First-principles data

We ran WC on tetragonal Ba2CrVSO5 (No. 107) (remark: not the ground state; doubtful: it includes the strain energy of another functional's geometry) and found that its heat of formation is -2.39 eV/atom. When rhombohedral ordered Mg0.5Hg0.5O (No. 166) (+1% uniaxial strain along [1-100]) is calculated with r²SCAN, the atomic volume is 13.4 Å^3/atom. We ran HSE06 on CaB2C2 (I4/mcm) and found that its calculated minimum direct energy gap is 1.683 eV. When triclinic ordered Zn0.5Cd0.5SnP1.5As0.5 (No. 1) (+1% biaxial strain in the (001) plane) is calculated with DD-r²SCANH, the calculated band gap is 1.09 eV. When monoclinic TiNb2CN2 (No. 8) is calculated with HSEsol, the atomic volume is 10.4 Å^3/atom. We ran WC on K2SiCl6 (Fm-3m) and found that its lowest optical phonon frequency at Γ (imaginary shown as negative) is 20.52 cm-1. We ran PBEsol on orthorhombic Ga2SeTe2 (No. 44) (remark: doubtful) and found that its ε∞ (isotropic average) is 10.39, its Tr(κL)/3 at 300 K is 3.307 W/(m K), its average κL at 300 K (isotopically pure) is 3.366 W/(m K) and its orientationally averaged refractive index in the long-wavelength limit is 3.223. When CaLa2Te3 (P-3m1) (+5.4% shear strain between [0001] and [1-100]) is calculated with PET-OMat-S (machine-learned potential), the E_strained − E_unstrained is 12.19 meV atom⁻¹ and the shear stress σs is 2.180 GPa.